DFT results

w-aluminum nitride, selenium incorporated on the nitrogen sublattice (Se<sub>N</sub>), charge 0, spin 1/2, about Cs symmetry, nucleus: Al with 4 N at 1.86 to 1.90 Å, 4.96 Å from the atom with the most spin, mean of 2 alike | DD-PBE0 on HSE06 geometries | spin-up minus spin-down electron count in the atom's Voronoi cell: 0.011 electrons
tetragonal (P4mm) BaTiO<sub>3</sub>(001) sandwiched between short-circuited Al(001) electrodes, 17 cation planes thick, ending in BaO, fcc Al strained to fit the film, started as one domain, polarity named as it started | spin-polarized r2SCAN+rVV10 on geometries relaxed without spin (remark: the same calculation in HSE06 missed its lab check; the film split into two opposed domains, so its polarization and field are only means; an electrode reconstructed; sensitive to spin; carriers spilled into the film in r2SCAN+rVV10, so barriers and fields reflect a pinned band edge, not the interface; rough, as the potential in the film isn't linear) | E<sub>C</sub> − E<sub>F</sub> at the interface that the polarisation points away from: -0.40 eV | electron Schottky barrier height with polarization pointing toward the interface: -0.34 eV | hole Schottky barrier height with polarization pointing away from the interface: 2.58 eV | Φ<sub>p</sub> (P pointing toward the interface): 2.52 eV